Computed values

GGA-PBE predicts that GaTlF$_4$ (I4/mcm, No. 140) has a formation enthalpy of -2.37 eV/atom.
r2SCAN+rVV10 predicts that MnLiGeF$_7$ (P2, No. 3) has a formation enthalpy of -2.89 eV/atom.
r²SCAN predicts that Cd$_6$Hg$_3$Li$_2$S$_9$ (P1, No. 1) has a formation enthalpy of -0.73 eV/atom.
r²SCAN predicts that Hg2GeSiO6 (Pmn21) has a formation enthalpy of -1.56 eV/atom.
r²SCAN predicts that Al3BO6 (P1) has a formation enthalpy of -3.06 eV/atom.
r²SCAN predicts that CrCoLi$_2$S$_4$ (C2/m, No. 12) has a formation enthalpy of -1.07 eV/atom.
r2SCAN+U+rVV10 gives Mn$_2$Rb$_3$Cl$_7$ (I4/mmm, No. 139) a formation enthalpy of -1.99 eV/atom.
r2SCANh predicts that Li5Ni3O8 (Cm) has a formation enthalpy of -1.63 eV/atom.
r²SCAN predicts that Hf$_2$CuRbTe$_5$ (P2$_1$/m, No. 11) has a formation enthalpy of -0.94 eV/atom.
r²SCAN predicts that Pt$_7$Lu$_4$Ge$_6$ (Im-3m, No. 229) has a formation enthalpy of -0.97 eV/atom.
r²SCAN predicts that Fe$_4$YP$_2$ (P4$_2$/mnm, No. 136) has a formation enthalpy of -0.65 eV/atom.
r²SCAN gives BeZr$_2$C$_2$ (P6$_3$/mmc, No. 194) a formation enthalpy of -0.77 eV/atom.